DFT results

B1 MgO, Fe atom occupying a Mg lattice site, charge +2, spin 2, about D4h symmetry, nucleus: Mg with 6 O at 2.06 to 2.14 Å, 3.01 Å from the atom with the most spin, mean of 4 alike by hybrid DFT (HSE06) (remark: the isotropic part lacks core polarization) => ²⁵Mg A-tensor eigenvalue closest to zero -0.17 MHz, principal value of A(²⁵Mg) with the second-largest magnitude -0.18 MHz, principal value of A(²⁵Mg) with the greatest magnitude -0.75 MHz